Calculated properties

At the r2SCAN+SOC level, the C3 Sc2 W2(001) surface (C2/m) (film thickness 5.2 Å) (remark: doubtful: it includes the strain energy of another functional's geometry) shows a specific surface energy of 2.3 J m⁻².
At the MACE-MPA-0 (machine-learned potential) level, Au2 Cu2 Li1 Zr1 (Imm2) shows a Debye temperature from elastic constants of 243.3 K.